First-principles data

* SnInBiTe₄, two-dimensional crystal, +3% uniaxial strain along the shortest lattice vector: PBEsol strain energy per atom 2.803 meV atom⁻¹, 2D uniaxial stress σ (positive in tension) 1.477 N/m
* Ca₃SnF₂ (Cmcm): HSE06 mean atomic volume 23 Å³/atom